According to B3LYP-D4/C-PCM, the second intermediate in the aqueous cleavage of the Si-O bond of Si(C3H7)(OH)2-OSiH3 (a cluster model of a low-k film or a silane's monolayer) by HF with H3O⁺ (3 further explicit waters, etchant at 1 mol/L, its parts already together, associative path; at this point: adduct) has a distance between the central Si and the leaving O of 2.064 Å, a Si-F bond length (entering group) of 1.687 Å and an angle between the newly formed bond and the leaving-group bond of 172 °.

At the B3LYP-D4/C-PCM level, the second intermediate in the aqueous cleavage of the Si-O bond of Si(OSiH3)F2-OSiH3 (a cluster model of SiO2) by F⁻ (3 further explicit waters, etchant at 1 mol/L, associative path; at this point: adduct) shows a distance between the central Si and the leaving O of 1.715 Å.

According to B3LYP-D4/C-PCM, the second intermediate in the aqueous cleavage of the Si-O bond of Si(OH)3-OSiH3 (a cluster model of SiO2) by HF (2 further explicit waters, etchant at 1 mol/L, associative path; at this point: adduct) has a distance between the central Si and the leaving O of 1.887 Å, a Si-F bond length (entering group) of 1.701 Å and an angle between the newly formed bond and the leaving-group bond of 178 °.

According to B3LYP-D4/C-PCM, the first transition state in the aqueous cleavage of the Si-O bond of Si(CH=CH2)(OH)2-OSiH3 (a cluster model of a low-k film or a silane's monolayer) by H3PO4 (3 further explicit waters, etchant at 1 mol/L, associative path; at this point: Si-O forms) has a distance between the central Si and the leaving O of 1.706 Å, an unsigned wavenumber of the imaginary mode of 54 1/cm, a length of the forming Si–O bond of 2.099 Å and a ∠(incoming group···central atom–leaving group) of 175 °.

At the B3LYP-D4/C-PCM level, the first transition state in the aqueous cleavage of the Si-O bond of SiF3-OB(OH)2 (a cluster model of borosilicate glass) by water (helped by H3PO4) (3 further explicit waters, etchant at 1 mol/L, associative path; at this point: Si-O forms) shows a distance between the central Si and the leaving O of 1.608 Å, an unsigned wavenumber of the imaginary mode of 162 1/cm, a length of the forming Si–O bond of 2.191 Å and a ∠(incoming group···central atom–leaving group) of 85 °.

According to B3LYP-D4/C-PCM, the fourth transition state in the aqueous cleavage of the Si-O bond of Si(OSiH3)(OH)2-OSiH3 (a cluster model of SiO2) by NH3 (3 further explicit waters, etchant at 1 mol/L, associative path; at this point: Si-O breaks) has a distance between the central Si and the leaving O of 2.196 Å and an unsigned wavenumber of the imaginary mode of 75 1/cm.

According to B3LYP-D4/C-PCM, transition state 2 of the aqueous-phase SiF3-OSiH3 + H3PO4 reaction (Si–O scission, cluster model of SiO2) (3 further explicit waters, etchant at 1 mol/L, associative path; at this point: Si-O forms) has a distance between the central Si and the leaving O of 1.682 Å, an unsigned wavenumber of the imaginary mode of 61 1/cm, a length of the forming Si–O bond of 2.912 Å and a ∠(incoming group···central atom–leaving group) of 75 °.

According to B3LYP-D4/C-PCM, transition state 2 of the aqueous-phase Si(OH)2F-OSiH3 + H3PO4 reaction (Si–O scission, cluster model of SiO2) (3 further explicit waters, etchant at 1 mol/L, associative path; at this point: Si-O breaks and H transfer) has a distance between the central Si and the leaving O of 2.297 Å and an unsigned wavenumber of the imaginary mode of 158 1/cm.

At the B3LYP-D4/C-PCM level, the fifth intermediate in the aqueous cleavage of the Si-O bond of Si(OH)F2-OSiH3 (a cluster model of SiO2) by two HF (3 further explicit waters, etchant at 1 mol/L, its parts already together, associative path; at this point: adduct) shows a distance between the central Si and the leaving O of 1.897 Å.

According to B3LYP-D4/C-PCM, the second transition state in the aqueous cleavage of the Si-O bond of Si(OSiH3)2(NH2)-OSiH3 (a cluster model of silicon oxynitride) by H3PO4 (3 further explicit waters, etchant at 1 mol/L, associative path; at this point: Si-O forms) has a distance between the central Si and the leaving O of 1.683 Å, an unsigned wavenumber of the imaginary mode of 51 1/cm, a length of the forming Si–O bond of 2.865 Å and a ∠(incoming group···central atom–leaving group) of 74 °.

According to B3LYP-D4/C-PCM, the second intermediate in the aqueous cleavage of the Si-O bond of SiH-O at a corner of the cage Si4O6, whose other corners bear H (a cluster model of hydrogen silsesquioxane) by OH⁻ (3 further explicit waters, etchant at 1 mol/L, associative path; at this point: adduct) has a distance between the central Si and the leaving O of 1.885 Å.

According to ωB97X-D3(BJ), gaseous Si(OH)4 (name: tetrahydroxysilane) has a distance between the central Si atom and a coordinating O atom of 1.636 Å, a smallest ∠(O–Si–O) of 106 ° and a maximum O-Si-O angle of 116 °.